DFT results

When AuPt5Y6 in Cmmm is calculated with r2SCAN, the volume per atom is 21.4 Å³/atom.